{"formula": "tetragonal Ca2MnPt7P3", "sg": "I-4m2", "xc": "r²SCAN", "Mn-projected spin moment magnitude from a calculation with spin-orbit coupling [μB]": 4.28, "spin contribution to the total magnetic moment with SOC [μB per formula unit]": 4.73}